Computed values

Calculations on C segregant at the O-terminated Mo(110)/SiO2(0001) coincidence interface (SiO2 as α-quartz) (ground-state interstitial site, one solute per 1.19 nm² of interface, 17:6 surface-cell match, rotation angle 4.7°, SiO2 under -0.9% and -4.3% in-plane strain) with r2SCAN (remark: not checked against measurements; an idealized interface, with no sites tried inside the SiO2; the partner has distorted) yield an energy of the segregated solute minus that of the solute on an interstitial site in bulk Mo of -1.46 eV.